DFT results

crystal, space group, theory, result
Rb₄Mn₃Cl₁₀, I4/mmm, r2SCAN+U+rVV10, C11 58.6 GPa; C12 16.5 GPa; C13 18.0 GPa; C33 56.0 GPa; C44 9.4 GPa; C66 16.4 GPa
K₃Eu(PO₄)₂, P2₁/m, DFT-r2SCAN, C44 24.6 GPa; C55 30.4 GPa; C66 23.5 GPa; C15 2.3 GPa; C25 3.6 GPa; C35 4.6 GPa